DFT results

Task: estimate the GGA-PBEsol result for MnNiSe₂O₈ [P-3m1, No. 164] (remark: not the ground state; without LO-TO splitting).
Answer: maximum zone-center phonon frequency (no LO-TO splitting) 934 cm^-1

Task: estimate the PET-OMat-S (machine-learned potential) result for RuIrCo [Pmm2] (remark: without LO-TO splitting).
Answer: maximum zone-center phonon frequency (no LO-TO splitting) 208 cm^-1

Q: What does MACE-MPA-0 (machine-learned potential) give for CoZrO₃ [R-3, No. 148] (remark: without LO-TO splitting)?
A: The maximum zone-center phonon frequency (no LO-TO splitting) is 619 cm^-1.

Q: What does EAM (force field) give for W₂PtAl₃ [R-3m, No. 166] (remark: doubtful: it relaxed to a cell whose proportions differ from the given one's by over 8%; without LO-TO splitting)?
A: The maximum zone-center phonon frequency (no LO-TO splitting) is 451 cm^-1.

Q: What does MACE-MPA-0 (machine-learned potential) give for VFe₂ [Fd-3m, No. 227] (remark: without LO-TO splitting)?
A: The maximum zone-center phonon frequency (no LO-TO splitting) is 329 cm^-1.

Q: What does GGA-PBEsol give for Fe₂PtPd [Pmmm, No. 47] (remark: without LO-TO splitting)?
A: The maximum zone-center phonon frequency (no LO-TO splitting) is 244 cm^-1.

Q: What does HSE give for RbKZnSe [F-43m, No. 216] (remark: without LO-TO splitting)?
A: The maximum zone-center phonon frequency (no LO-TO splitting) is 105 cm^-1.

Task: estimate the HISS result for Sb2InSn [P4/mmm] (remark: without LO-TO splitting).
Answer: maximum zone-center phonon frequency (no LO-TO splitting) 124 cm^-1

Q: What does DFT-LDA give for AlGa [R-3m] (-1% biaxial strain in the (0001) plane) (remark: doubtful: the k-mesh, or the interpolation on it, may be too coarse; without LO-TO splitting)?
A: The maximum zone-center phonon frequency (no LO-TO splitting) is 259 cm^-1.

Q: What does SevenNet-l3i5 (machine-learned potential) give for Sc₃Hf₂TaPt₆ [Cmmm, No. 65] (remark: without LO-TO splitting)?
A: The maximum zone-center phonon frequency (no LO-TO splitting) is 238 cm^-1.

Q: What does GGA-PBEsol give for YNi₄SnAl₂ [R-3m, No. 166] (remark: without LO-TO splitting)?
A: The maximum zone-center phonon frequency (no LO-TO splitting) is 357 cm^-1.

Task: estimate the SevenNet-0 (machine-learned potential) result for CaCoPt₂Ga₄ [R-3m, No. 166] (remark: without LO-TO splitting).
Answer: maximum zone-center phonon frequency (no LO-TO splitting) 176 cm^-1